DFT results

Li$_{4}$TiTcO$_{6}$ (C2, No. 5) / r²SCAN / largest atomic moment: 1.67 μB / magnetisation: 0.00 T / lead of parallel spins over the best other order: -1 meV per magnetic atom
NiCN2 (P63/mmc) / r2SCAN+rVV10 / largest atomic moment: 1.47 μB / magnetisation: 0.00 T / lead of parallel spins over the best other order: -160 meV per magnetic atom